- gas-phase reaction ReCp(C2H4)(CO)2 → ReCp(CO)2 + C2H4: a collision-limit estimate on r2SCAN-D4//PBE0-D3(BJ) (remark: not checked against measurements) maximum possible log10 k∞ at 200 °C, k∞ in s⁻¹ -5.8, maximum possible log10 k∞ at 300 °C, k∞ in s⁻¹ -1.6, maximum possible log10 k∞ at 400 °C, k∞ in s⁻¹ 1.4
- amorphous SiO2 surface with an OH density of 4.1 nm⁻², reaction [C6H4N3]* + MoCl5 → Cl* + [C6H4N3]MoCl4 at a full inhibitor layer of benzotriazole (bound by benzotriazole + OH* → C6H4N3* + H2O; 2.1 per nm²), less one molecule per cell,, cell footprint 1.45 nm², gas pressure set to 10 Pa: transition-state theory on optB88-vdW//r2SCAN+rVV10 (remark: not checked against measurements; from a constrained structure, not a true saddle; one patch of a glass that a learned potential made; the reference layer relaxed to a lower form; the slab has a lower form; with estimated vibrations) lg(k/s⁻¹) for the reaction starting from the adsorbed state, 400 °C -0.6
- corundum (Al2O3), point defect Si_Al, using elemental reference phases for the atomic chemical potentials: r2SCAN with HSE06 band edges (remark: not checked against measurements) defect formation energy with E_F halfway between the VBM and CBM 2.06 eV, stable charge state q at midgap E_F 1 e
- surface dissociation step SiHCH2CHCH2* + * → SiCH2CHCH2* + H* on Co/Si-terminated CoSi2(110): harmonic transition-state theory on optB88-vdW//rev-vdW-DF2 (remark: the same calculation in rev-vdW-DF2 missed its lab check on barriers; the surface itself rearranges; the saddle has no imaginary mode on a rigid slab) log10(k_f/s⁻¹) at 200 °C 5.3, log10(k_f/s⁻¹) at 300 °C 7.1, log10(k_f/s⁻¹) at 400 °C 8.4
- InGaZnO4 in P2/m, F on O's site next to Li on Zn's site, Ga and Zn ordered in rows, charge +2, spin 1, on the O site with 3 In and 1 Zn at a mean 2.12 Å, about C1 symmetry, nucleus: In with 6 O at 2.14 to 2.23 Å, 4.56 Å from the atom with the most spin: HSE06 (remark: the isotropic part lacks core polarization) isotropic part of the ¹¹⁵In hyperfine interaction -14.8 MHz, ¹¹⁵In anisotropic HF coupling A_aniso (A∥ = A_iso + 2A_aniso) 0.23 MHz
- hydroxylated monoclinic HfO2(-111) surface (2.3 terminal OH/nm², 2.3 bridging OH/nm²), C atom (bonded to 3 H and N; one of 8 alike) of intact adsorbed Hf(NMe2)4, adsorption density 0.76 nm⁻²: PBEsol ΔSCF on r2SCAN+rVV10 geometries (remark: not checked against measurements; at best metastable, as a reacted form is lower) C 1s XPS chemical shift vs. C bonded to 3 H and one N in gaseous tetrakis(dimethylamido)hafnium -0.63 eV
- adsorbate-free Si(001)-(2×1) with one P atom immediately below the reaction site, reaction PH3(g) → PH2* + H* (dissociative adsorption) at the two atoms of one dimer (bare Si and bare Si), lateral cell area of 2.36 nm²: r2SCAN+rVV10 (remark: not checked against measurements) E(product) − E(separated reactants) -2.45 eV
- amorphous mixed oxide of indium, gallium and zinc in the atomic proportions 10:1:1, In atom (bonded to 6 O and 1 H; to 6 O without the defect; 2.11 Å from the defect) at interstitial H (charge -1; as H on metal; nearest metals Zn at 1.8 Å, In at 2.0 Å, In at 2.1 Å, Zn at 3.2 Å and In at 3.3 Å): r²SCAN (remark: such values missed their lab check, which had only other elements; a learned potential made the glass; usually not the lowest form at this charge) ¹¹⁵In NMR quadrupolar coupling parameter C_Q -240 MHz, quadrupolar asymmetry parameter η_Q 0.70
- diamond (C), point defect Mg_i, defect charge of +2: r²SCAN isotropic on-site force constant of Mg 58.9 eV/Å²
- amorphous In-Ga-Zn oxide (In:Ga:Zn = 1:3:2), O atom (of a hydroxyl; neighbours Ga at 1.85 Å (which has 4 O), Zn at 2.12 Å (5 O); H at 0.968 Å; 0.97 Å from the defect) at interstitial H (charge +1; as a hydroxyl; nearest metals Ga at 2.4 Å, Zn at 2.5 Å, Zn at 2.8 Å, Zn at 2.9 Å and Zn at 2.9 Å): r²SCAN (remark: not checked against measurements; a learned potential made the glass; without the cell's charged background, about 0.2 eV higher per unit of positive charge; with the core hole its sign may differ) initial-state oxygen 1s core-electron binding energy minus its mean value in the film without defects 0.80 eV, change in the atom's initial-state O 1s binding energy on introducing the defect 1.16 eV
- Si3H8* → SiH3SiHSiH3* + H* on Si-terminated tetragonal MoSi2(112) with 16.9 preadsorbed Si atoms/nm², lateral cell area: 1.24 nm²: RPBE//rev-vdW-DF2 (remark: the surface itself rearranges; the layer rearranges into a lower form than its reference; the layer has a lower arrangement that the search missed; counts from the reactant's rearranged layer; the reactant is unbound in this method, so this means little) E_TS − E_IS, with the adsorbed reactant as initial state 0.55 eV
- Al at the Σ3(112)[1-10] symmetric tilt GB in fcc Cu, occupying Cu lattice sites, 1.6 solutes per nm²: r²SCAN minimum Al-Cu distance 2.53 Å, QTAIM (Bader) atomic charge of the Al solute 1.62 e, Δδ_n (normal expansion, relative to clean GB) 0.02 Å
- an α-In2Se3-type monolayer of Ga2Se3, in a form with sixfold metals and the middle anion moved along a lattice vector, on the polar form's lattice: r²SCAN (remark: not checked against measurements) total energy referenced to the polar state 16.10 meV per 5-atom cell
- Ca-Hf co-doped wurtzite Al0.67Sc0.33N with 8.33% Ca and 8.33% Hf on the cation sites, no applied stress, one SQS realization with cell contents Al24Sc16Hf4Ca4N48, uniformly poled (one domain): LDA (remark: not checked against measurements) elastic stiffness coefficient c11 (Voigt notation) 271 GPa, elastic stiffness coefficient c12 (Voigt notation) 172 GPa, elastic stiffness coefficient c13 (Voigt notation) 140 GPa, elastic stiffness coefficient c33 (Voigt notation) 104 GPa, elastic stiffness coefficient c44 (Voigt notation) 113 GPa
- Y3Ni6Ga2 in Im-3m, r2SCAN structure: r2SCAN + Boltzmann transport with a constant mean free path (remark: this method missed its lab check; the bands' parts of the mean Hall coefficient nearly cancel, so unequal scattering could change even its sign) ordinary low-field Hall coefficient R_H at 295 K (negative for electrons) -0.180 ×10⁻¹⁰ m³/C
- Zr in P63/mmc, vacancy-trapped oxygen, equilibrium vacancies, 1 bar H2O + 1 bar H2, compound formation excluded: r²SCAN (remark: not checked against measurements; a site further from the vacancy may bind it more; beyond the dilute limit, so only a formal value) log10 of the oxygen solubility (atoms per host atom) at 100 °C 18.1, log10 of the oxygen solubility (atoms per host atom) at 400 °C 9.5, log10 of the oxygen solubility (atoms per host atom) at 800 °C 5.7
- amorphous mixed oxide of indium, gallium and zinc in the atomic proportions 4:2:3, O atom (bonded to 4 In; 3.97 Å from the defect) at an O vacancy holding one H (charge -1; as H on metal; the missing O was bonded to 1 In, 1 Ga and 2 Zn; nearest metals In at 1.4 Å, In at 2.1 Å, In at 2.1 Å, Zn at 3.0 Å and Ga at 3.4 Å): r²SCAN (remark: not checked against measurements; a learned potential made the glass; metals trap two of the electrons, and in HSE06 such forms are almost never as stable as charge +1; without the cell's charged background, about 0.2 eV higher per unit of positive charge; with the core hole its sign may differ) initial-state oxygen 1s core-electron binding energy minus its mean value in the film without defects -0.16 eV, change in the atom's initial-state O 1s binding energy on introducing the defect -0.15 eV
- amorphous ternary oxide containing indium and zinc in a mole ratio of 2 to 1, O atom (bonded to 1 In and 3 Zn; 3.72 Å from the defect) at interstitial H (charge +1; as a hydroxyl; nearest metals Zn at 2.3 Å, In at 2.6 Å, In at 2.6 Å, Zn at 2.6 Å and In at 2.9 Å): r²SCAN (remark: not checked against measurements; a learned potential made the glass; without the cell's charged background, about 0.2 eV higher per unit of positive charge; with the core hole its sign may differ) initial-state oxygen 1s core-electron binding energy minus its mean value in the film without defects 0.20 eV, change in the atom's initial-state O 1s binding energy on introducing the defect -0.03 eV
- free-standing wurtzite (P6_3mc) AlN(0001) slab with 2 cation layers, 2×2 cell, with 1 × (N³⁻ added on the positive face and N³⁻ taken off on the negative face) per 33 Å² cell, faces named by its polarization as cut: r2SCAN+rVV10 (remark: not checked against measurements; the film left that phase as it relaxed, and what it became depends on the search; the phase may yet survive in DFT) layer-averaged bond length for cation layer 1 (layer 1 at the positive polar face) 1.901 Å, layer-averaged bond length for cation layer 2 (layer 1 at the positive polar face) 1.830 Å
- polar orthorhombic (Pca21) Hf0.5Zr0.5O2, epitaxially strained to the (111) plane of the polar phase at -1% biaxial strain, in its own lowest-energy orientation, single Hf16Zr16O64 SQS: LDA (remark: not checked against measurements) shortest pseudocubic lattice parameter 4.980 Å, second-longest pseudocubic lattice parameter 4.998 Å, largest of the three pseudocubic cell lengths 5.173 Å
- RuH2(PF3)4_ads on ruthenium (0001): detailed balance with unit sticking on optB88-vdW//rev-vdW-DF2 (remark: the same calculation in rev-vdW-DF2 missed its lab check on binding energies; an adsorbed state has a lower form, perhaps behind a barrier; some starts fell apart, so it may be short-lived) log10 k_des (s⁻¹) at 200 °C 9.2, log10 k_des (s⁻¹) at 300 °C 10.7, log10 k_des (s⁻¹) at 400 °C 11.7
- In2O3 in the amorphous state, In atom (bonded to 5 O; 2.80 Å from the defect) at interstitial H (charge -1; as H on metal; nearest metals In at 1.9 Å, In at 2.0 Å, In at 2.8 Å, In at 2.8 Å and In at 3.1 Å): r²SCAN (remark: not checked against measurements; a learned potential made the glass; usually not the lowest form at this charge; includes a lasting rearrangement of the glass; without the cell's charged background, about 0.2 eV higher per unit of positive charge; with the core hole its sign may differ) initial-state indium 1s core-electron binding energy minus its mean value in the film without defects -0.11 eV, change in the atom's initial-state In 1s binding energy on introducing the defect 0.03 eV
- amorphous Ta2O5 surface with an OH density of 4.7 nm⁻², reaction pyridine → C5H5N(H)* (in which the surface's O-H bond parts, with what it took from the surface in brackets), cell footprint 1.27 nm², gas pressure set to 10 Pa: transition-state theory on optB88-vdW//r2SCAN+rVV10 (remark: r2SCAN+rVV10 missed its lab check on sticking probabilities; from a constrained structure, not a true saddle; one patch of a glass that a learned potential made; the product can fall back, so it assumes a further step that takes 1 s; the product isn't quite the equation's; the slab has a lower form; with estimated vibrations) base-10 logarithm of the per-site net rate in s⁻¹ at 150 °C, assuming no competing reactions -2.9, base-10 logarithm of the per-site net rate in s⁻¹ at 250 °C, assuming no competing reactions -2.6, base-10 logarithm of the per-site net rate in s⁻¹ at 350 °C, assuming no competing reactions -3.7, base-10 logarithm of the per-site net rate in s⁻¹ at 450 °C, assuming no competing reactions -5.0
- otherwise H-covered Si(001)-2×1, strained by +1.5% in its plane, reaction Cl* + H* → HCl(g) (recombinative desorption) with one atom from each of two neighbouring top atoms that aren't dimerised (SiH-Cl and SiH-H), 2.44 nm² cell: transition-state theory on rev-vdW-DF2//r2SCAN+rVV10 (remark: r2SCAN+rVV10 missed its lab check on barriers; a lower path may exist) log10 of the rate constant in s⁻¹ at 400 °C -1.5, log10 of the rate constant in s⁻¹ at 600 °C 1.8, log10 of the rate constant in s⁻¹ at 800 °C 3.9, log10 of the rate constant in s⁻¹ at 1000 °C 5.3